Simulation summary

At the r2SCAN+rVV10 level, rhombohedral Tl2LiRbCl8 (R32) shows an electron mass (in the ab plane) of 0.63 m_e and an electron mass (along c) of 1.1 m_e.
At the r2SCAN+rVV10 level, BaAs2Te4 (Fdd2) shows an electron mass (along a) of 0.31 m_e, an electron mass (along c) of 0.42 m_e and an electron mass (along b) of 1.1 m_e.